compound; case; method; remark; result
amorphous Ga-Zn oxide (Ga:Zn = 5:1); "O atom (bonded to 4 Ga; 3.78 Å from the defect) at an O vacancy with one H 2.4 Å away (charge -1; as H on metal; the missing O was bonded to 3 Ga; the metals nearest to the vacant site are Ga at 1.5 Å, Ga at 1.7 Å, Ga at 2.1 Å, Ga at 3.1 Å and Zn at 3.4 Å)"; DFT-r2SCAN; "such values missed their lab check; a learned potential made the glass; metals trap two of the electrons"; "C_Q (e²qQ/h) of ¹⁷O -1.52 MHz; electric field gradient asymmetry parameter 0.50"
dangling bond on Si bonded to two C and one O, near the interface between SiO2 and the underlying 3C-SiC(001); 0.8 Å into the 3C-SiC from interface 1; DFT-HSE06; "one site in one model; this method failed its lab check"; effective U for charge state 0 0.93 eV